Calculated properties

compound	symmetry	system	theory	result
C2CuGa3La2Os4	I4mm	-	PET-MAD-S 1.6 (machine-learned potential)	bulk modulus B_0 139 GPa
Rh3Si (1 0 1)	I4/mcm	thickness t = 8.6 Å	rev-vdW-DF2	D(E) averaged from about 0.2 eV below to about 0.2 eV above E_F 0.956 states/eV per atom